Computed values

wurtzite aluminum nitride (P63mc), W_Al defect, spin magnetic moments of 0 and 1 μB in charge states +3 and +2, respectively by HISS (remark: such values missed their lab check) => full width at half maximum of the emission band at 0 K for electron capture at charge +3 0.55 eV, free-to-bound emission linewidth at 0 K (hole capture in charge state +2) 0.56 eV